First-principles data

Ag migration by the interstitial mechanism in Ni2Si (Pnma) (axes b < a < c) was studied in DFT-r2SCAN (remark: not checked against measurements; the whole cell distorts, so it may depend on the cell's size), where its energy barrier for migration parallel to [010] equals 1.50 eV, its in-plane migration barrier, (100) plane equals 1.75 eV, its activation energy for migration in three dimensions equals 1.79 eV and its solution energy at the highest saddle point, relative to bulk Ag equals 6.30 eV.
Vacancy-assisted Rh migration in Al$_3$Ru$_2$ (I4/mmm) (from substitutional Rh on the Al sublattice plus an Al vacancy, the most stable pair having Rh on an Ru site) was studied in PBEsol on r2SCAN geometries (remark: not checked against measurements; an upper bound; activation energies built on it missed their lab check), where its in-plane migration barrier, (001) plane equals 1.41 eV, its upper bound on the 3D migration barrier equals 3.52 eV and its maximum saddle-point energy of the dopant-moving jumps, with the lowest dopant–vacancy pair as zero equals 1.28 eV.
Migration of the Na interstitial in IrSi (Pnma) (short axis b, intermediate axis a, long axis c) was studied in optB86b-vdW on r2SCAN geometries (remark: not checked against measurements), where its energy barrier for migration parallel to [010] equals 1.77 eV, its activation energy for migration in three dimensions equals 2.13 eV, its solution energy at the highest saddle point, relative to bulk Na equals 4.78 eV, its true interstitial energy above the ground-state configuration on a host lattice site equals 1.23 eV and its direct interstitial hopping barrier (no intermediate substitutional configuration) equals 0.89 eV.
diffusion of the pair of substitutional B and a vacancy on Si sites along the coincidence interface of tetragonal MoSi2(110) with Ti-terminated TiN(111) (4:9 surface unit cells, twist angle 0.1°, in-plane strain in TiN of 0.9% and 0.6%) was studied in RPBE (remark: the same calculation in r2SCAN missed its lab check; an idealized interface), where its migration activation energy E$_a$,m parallel to [$\bar{1}$11] equals 2.11 eV, its E$_a$ for in-plane migration perpendicular to [$\bar{1}$11] equals 2.11 eV, its minimum migration barrier over directions, relative to the bulk value equals 1.56 eV and its migration barrier in the easiest direction minus the bulk's, plus the segregation energy equals -0.01 eV.